Calculated properties

Compound; Space group; Method; Remark; Result
Cs2SiCl6; Fm-3m; DFT (PBEsol); doubtful; hole eff. mass (directional harmonic avg.) 2.075 m0
InCdGaF6; P312; DFT (PBEsol); -; "hole eff. mass (directional harmonic avg.) 1.288 m0; arithmetic mean of the Voigt and Reuss shear moduli 10.29 GPa; VRH Young's modulus 28.09 GPa; elastic stiffness c11 73.36 GPa; elastic stiffness c12 51.97 GPa"
KGaPH; P3m1; hybrid DFT (HSE06); doubtful; hole eff. mass (directional harmonic avg.) 0.280 m0
NaCd2InSe3S; Cm; DFT (PBEsol); -; "hole eff. mass (directional harmonic avg.) 0.319 m0; arithmetic mean of the Voigt and Reuss shear moduli 11.32 GPa; VRH Young's modulus 31.14 GPa; polycrystalline Poisson's ratio ν (Hill average) 0.375; longitudinal wave speed cL in a polycrystal 3.489 km s⁻¹"
KLaSn2O6; Imm2; DFT (PBEsol); -; hole eff. mass (directional harmonic avg.) 1.651 m0
Mg6ZrO8; Fm-3m; PBEsol+U+D3(BJ)-ATM; doubtful; hole eff. mass (directional harmonic avg.) 1.968 m0
ordered RhAsSe0.75S0.25; R3; DFT (PBEsol); -; "hole eff. mass (directional harmonic avg.) 0.360 m0; arithmetic mean of the Voigt and Reuss shear moduli 91.59 GPa; VRH Young's modulus 229.6 GPa; frequency of the highest optical mode at Γ in the computed cell 341.4 cm⁻¹; ΔE_mix vs. P213 RhAsS and P213 RhAsSe 9.192 meV atom⁻¹; polycrystalline Poisson's ratio ν (Hill average) 0.253"
YAsV2O8; I-4m2; DFT (PBEsol); -; hole eff. mass (directional harmonic avg.) 1.425 m0